Simulation summary

## Al(NMe2)3 adsorbed on α-quartz SiO2(0001) with 9.7 geminal silanols per nm², coverage 0.70 per nm², reacted: AlC6H20N3 (with H2 from the surface, on O)
r2SCAN+rVV10 results
remark: this method missed its lab check; counts from the monomer, though the vapour can be largely dimers; other products may be lower
adsorption energy of the reacted state relative to the gas-phase molecule (negative if exothermic): -2.54 eV

## CF₂ adsorption complex on Si₀.₅Ge₀.₅(100)-(2x1) at an chlorine coverage of one atom per dimer atom, coverage 0.82 per nm², reacted: its C on 1 Ge and 1 Si, inserted into a surface bond, and in the surface 1 Ge-Si bond opened
r2SCAN+rVV10 results
remark: not checked against measurements; one random arrangement of the alloy; other products may be lower
adsorption energy of the reacted state relative to the gas-phase molecule (negative if exothermic): -2.18 eV

## NH₂ on H-covered Ru(0001) (θ_H = 1 ML, fcc hollows), coverage 0.99 per nm², reacted: NH3 (with H from the surface, on Ru)
rev-vdW-DF2 results
remark: not checked against measurements; other products may be lower
adsorption energy of the reacted state relative to the gas-phase molecule (negative if exothermic): -2.78 eV

## TiN(111) with 1 ML O on the next N sites, H on 1/3 of the O, and adsorbed F₂, coverage 1.08 per nm², reacted: split into 2 × F (on Ti), 1 F-F bond opened
r2SCAN+rVV10 results
remark: not checked against measurements; an idealized termination
adsorption energy of the reacted state relative to the gas-phase molecule (negative if exothermic): -8.12 eV

## TiCl₄ adsorption on the bare tetragonal-phase SrTiO₃(001) slab, TiO₂ termination, coverage 0.83 per nm², reacted: split into Ti (on O and Sr) and 4 × Cl (on Ti), 4 Ti-Cl bonds opened
ωB97M-V//r2SCAN+rVV10 results
remark: not checked against measurements; the real surface's reconstruction is left out; other products may be lower
adsorption energy of the reacted state relative to the gas-phase molecule (negative if exothermic): -4.56 eV

## SiH4 adsorbed on bare Co(0001), coverage 1.19 per nm², reacted: split into SiH3 (on Co) and H (on Co), 1 Si-H bond opened
vdW-DF2 results
remark: the same calculation in r2SCAN+rVV10 missed its lab check
adsorption energy of the reacted state relative to the gas-phase molecule (negative if exothermic): -0.70 eV

## O2 adsorbed on bare Ni(111), coverage 1.20 per nm², reacted: split into 2 × O (on Ni), 1 O-O bond opened
r2SCAN+rVV10 results
remark: this method missed its lab check; other products may be lower
adsorption energy of the reacted state relative to the gas-phase molecule (negative if exothermic): -4.98 eV

## ZnEt2 adsorbed on bare α-Al2O3(0001), coverage 0.73 per nm², reacted: split into ZnC2H5 (on O) and C2H5 (on Al), 1 Zn-C bond opened
HSE06-D3//r2SCAN+rVV10 results
remark: not checked against measurements; other products may be lower
adsorption energy of the reacted state relative to the gas-phase molecule (negative if exothermic): -2.78 eV

## adsorbed SiH₂I₂ on unpassivated Ge(100) with a p(2×2) buckled-dimer reconstruction, coverage 0.78 per nm², reacted: split into SiH2I (on Ge) and I (on Ge), 1 I-Si bond opened
ωB97M-V//r2SCAN+rVV10 results
remark: the same calculation in r2SCAN+rVV10 missed its lab check
adsorption energy of the reacted state relative to the gas-phase molecule (negative if exothermic): -2.49 eV

## SiHMe3 adsorbed on bare C54-TiSi2(001), coverage 0.64 per nm², reacted: split into SiC3H9 (on Si and Ti) and H (on Si and Ti), 1 Si-H bond opened
rev-vdW-DF2 results
remark: not checked against measurements; the thin slab distorts; the surface is metastable, as it has a lower form; other products may be lower
adsorption energy of the reacted state relative to the gas-phase molecule (negative if exothermic): -0.95 eV

## atomic H adsorbed on GaAs(110), with one OH on each top Ga and one H on each top As, coverage 0.74 per nm², reacted: OH2 (with OH from the surface, unbound)
rev-vdW-DF2//r2SCAN+rVV10 results
remark: not checked against measurements; the surface is metastable, as it has a lower form; other products may be lower
adsorption energy of the reacted state relative to the gas-phase molecule (negative if exothermic): -1.75 eV

## CF₂ adsorbed on the clean β-Ga₂O₃(010) surface, coverage 0.73 per nm², reacted: split into CF (on Ga and O) and F (on Ga), 1 C-F bond opened
ωB97M-V//r2SCAN+rVV10 results
remark: not checked against measurements; the surface is metastable, as it has a lower form; other products may be lower
adsorption energy of the reacted state relative to the gas-phase molecule (negative if exothermic): -4.34 eV

## BuSH adsorbed on bare RuO2(110), coverage 0.85 per nm², reacted: split into C4H9S (on Ru) and H (on O), 1 S-H bond opened
vdW-DF2 results
remark: the same calculation in r2SCAN+rVV10 missed its lab check; other products may be lower
adsorption energy of the reacted state relative to the gas-phase molecule (negative if exothermic): -2.17 eV

## atomic N adsorbed on hydroxylated wurtzite ZnO(10-10), with 3.0 terminal OH, 3.0 bridging OH and 3.0 H2O per nm², coverage 0.75 per nm², reacted: NO (with O from the surface, on Zn)
RPBE-D3//r2SCAN+rVV10 results
remark: not checked against measurements; other products may be lower
adsorption energy of the reacted state relative to the gas-phase molecule (negative if exothermic): -1.56 eV

## CF₂ on Si(100)-(2×1) where every dimer carries one OH on one atom and one H on the other, the OH always on the same side of the row, coverage 0.85 per nm², reacted: CHF2 (with H from the surface, on O)
RPBE-D3//r2SCAN+rVV10 results
remark: not checked against measurements; other products may be lower
adsorption energy of the reacted state relative to the gas-phase molecule (negative if exothermic): -2.46 eV

## HBr on an initially clean (101̄0) surface of GaN, coverage 1.01 per nm², reacted: split into Br (on Ga) and H (on N), 1 Br-H bond opened
HSE06-D3//r2SCAN+rVV10 results
remark: not checked against measurements; other products may be lower
adsorption energy of the reacted state relative to the gas-phase molecule (negative if exothermic): -3.42 eV

## SiMe3(NEt2) adsorbed on bare θ-TaN(0001), ending in Ta, coverage 1.12 per nm², reacted: split into SiC6H16N (on Ta), CH2 (on Ta) and H (on Ta), 1 Si-C and 1 C-H bonds opened
vdW-DF2 results
remark: the same calculation in r2SCAN+rVV10 missed its lab check; the surface is metastable, as it has a lower form; other products may be lower
adsorption energy of the reacted state relative to the gas-phase molecule (negative if exothermic): -2.15 eV

## AlMe2Cl adsorbed on AlN(0001), with three F for every four top Al atoms, coverage 1.00 per nm², reacted: split into AlC2H6 (on Al and F) and Cl (on Al), 1 Al-Cl bond opened
rev-vdW-DF2//r2SCAN+rVV10 results
remark: not checked against measurements; the slab has an unscreened polarization field; counts from the monomer, though the vapour can be largely dimers; other products may be lower
adsorption energy of the reacted state relative to the gas-phase molecule (negative if exothermic): -3.33 eV

## SiCl₄ adsorption complex on clean Cu(100), coverage 0.99 per nm², reacted: split into SiCl3 (on Cu) and Cl (on Cu), 1 Si-Cl bond opened
vdW-DF2 results
remark: the same calculation in r2SCAN+rVV10 missed its lab check; other products may be lower
adsorption energy of the reacted state relative to the gas-phase molecule (negative if exothermic): -0.96 eV

## BF₃/r-TiO₂(110) (clean), coverage 0.87 per nm², reacted: split into BF2 (on O) and F (on Ti), 1 B-F bond opened
HSE06-D3//r2SCAN+rVV10 results
remark: not checked against measurements; depends on the slab's thickness; other products may be lower
adsorption energy of the reacted state relative to the gas-phase molecule (negative if exothermic): -1.47 eV

## Si₂Cl₆ on an initially clean (110) surface of InP, coverage 0.68 per nm², reacted: split into Si2Cl5 (on P) and Cl (on In), 1 Si-Cl bond opened
HSE06-D3//r2SCAN+rVV10 results
remark: the same calculation in r2SCAN+rVV10 missed its lab check; other products may be lower
adsorption energy of the reacted state relative to the gas-phase molecule (negative if exothermic): -2.09 eV

## AlMe2(OiPr) adsorbed on bare RuAl(110), coverage 1.00 per nm², reacted: split into AlC4H10O (on Al and Ru) and CH3 (on Ru), 1 Al-C bond opened
r2SCAN+rVV10 results
remark: this method missed its lab check; counts from the monomer, though the vapour can be largely dimers; other products may be lower
adsorption energy of the reacted state relative to the gas-phase molecule (negative if exothermic): -3.01 eV

## SiMe3Cl adsorbed on Ir(111), with a quarter layer of O in fcc hollows (2×2), coverage 0.98 per nm², reacted: split into SiC3H9 (on O) and Cl (on Ir), 1 Si-Cl bond opened
r2SCAN+rVV10 results
remark: not checked against measurements; other products may be lower
adsorption energy of the reacted state relative to the gas-phase molecule (negative if exothermic): -1.62 eV

## HF adsorption complex on clean Mo(110), coverage 0.89 per nm², reacted: split into F (on Mo) and H (on Mo), 1 F-H bond opened
r2SCAN+rVV10 results
remark: this method missed its lab check; other products may be lower
adsorption energy of the reacted state relative to the gas-phase molecule (negative if exothermic): -2.27 eV